DFT results

compound	symmetry	case	method	remark	energy of substitution [eV]
Cu3AsS4	Pmn21	Ti substituting for As, 1 in 4	DFT-PBEsol	-	-3.23
Ge8SSe3Te4	Pm	P substituting for Te (site 4 of 4), 1 in 8	DFT (LDA)	doubtful: it includes the strain energy of another functional's geometry	0.48
PtPdCaGe₂	Cmme	substitutional silicon on the germanium site (5-fold site), 1 in 12	MACE-MPA-0 (machine-learned potential)	-	-0.33
MoSi2-type PdTi₂	I4/mmm	substitutional antimony on the palladium site, 1 in 9	DFT (r2SCAN)	-	0.65
T′-CuLa₂O₄	-	substitutional niobium on the lanthanum site, 1 in 10	DFT-PBEsol	-	0.57
Al₃CuCoRh	C2	substitutional gold on the rhodium site, 1 in 4	DFT-PBEsol	-	1.63
Pd₄IrMg₅	P4/mmm	substitutional copper on the iridium site, 1 in 4	DFT-PBEsol	-	0.13
BaB₂GeO₆	R3̄	substitutional nitrogen on the oxygen site, 1 in 24	DFT (r2SCAN)	-	4.81
Zn₂Au₂Ba₃P₄	P3̄m1	substitutional aluminum on the zinc site, 1 in 8	r2SCAN+SOC	doubtful: it includes the strain energy of another functional's geometry	-0.01
TiZrSe₄	P2/m	substitutional hafnium on the zirconium site, 1 in 4	HSE06+D3(BJ)	-	0.03
Pt₄SrP₆	C2/c	substitutional lanthanum on the strontium site, 1 in 4	PET-MAD-S 1.6 (machine-learned potential)	-	-1.03
AlGaCu₄TiSc	P4/mmm	substitutional germanium on the aluminum site, 1 in 4	DFT (LDA)	doubtful: it includes the strain energy of another functional's geometry	0.65